Calculated properties

formula & space group & case & method & remark & result \\
\hline
Ru3PdIn4 & Im-3m & - & r²SCAN+rVV10 & - & E$_f$ -0.18 eV/atom \\
Hg$_2$BeTe$_3$ & Imm2 & - & DFT-r2SCAN & - & cell volume per atom 30.5 Å³ per atom \\
CuPtO$_2$ & Pmna & temperature: 300, mass of: Pt, mass: 106.4 & Boltzmann equation in the hybrid HSE06, with Pt's mass set to 106.4 & without scattering by spins & ⟨κ$_l$⟩ (300 K, BTE, HSE06, one element assigned a different mass) 65.51 W m⁻¹ K⁻¹; lattice thermal conductivity along the most conductive direction at 300 K from the Boltzmann transport equation (HSE06, atomic mass of one element changed) 68.68 W m⁻¹ K⁻¹; lattice thermal conductivity along the least conductive direction at 300 K (BTE, HSE06, atomic mass of one element changed) 61.59 W m⁻¹ K⁻¹; κ$_L$,max/κ$_L$,min at 300 K (HSE06 phonon BTE, mass of one element altered) 1.12; directionally averaged lattice thermal conductivity of the isotopically pure crystal at 300 K from the Boltzmann transport equation using HSE06, with an altered atomic mass for one element 67.21 W m⁻¹ K⁻¹; HSE06 phonon BTE thermal conductivity in the a direction at 300 K with a modified mass for one atomic species 66.27 W m⁻¹ K⁻¹ \\
α-vanadium(IV) oxide sulfate & P4/n & - & r²SCAN+U & - & energy relative to competing phases 19 meV atom⁻¹ \\
Cu$_6$TaNbTe$_8$ & F-43m & temperature: 900, bands: hse06, carriers: electrons, doping: 19 & AMSET without the carriers' screening of phonons (r²SCAN's bands fitted to HSE06's, with spin-orbit coupling) & - & n-type carrier mobility at 900 K computed with AMSET 19 cm²/Vs; second-best-axis μ$_n$ at 900 K computed with AMSET 19 cm²/Vs; polar optical phonon (POP) fraction of intrinsic electron scattering at 900 K 79 %; electron POP scattering rate at 900 K (undoped crystal) 41.4 per ps; electron mobility at n = 10¹⁹ cm⁻³ and 900 K (AMSET) 11 cm²/Vs; electrical conductivity at an electron concentration of 10¹⁹ cm⁻³ and 900 K (AMSET) 18 S/cm \\
CsTaI6 & C2/c & - & DFT-HSE06 & - & theoretical minimum direct band gap 1.65 eV; theoretical band-gap energy (incl. SOC) 1.27 eV \\
Hf$_3$ZrB$_6$ & Amm2 & - & DFT-r2SCAN & - & cell volume per atom 11.2 Å³ per atom \\
Hf$_7$Te$_2$S & R-3m & - & anisotropic Eliashberg theory in r²SCAN & - & T$_c$ (anisotropic Eliashberg, r2SCAN) 5.0 K \\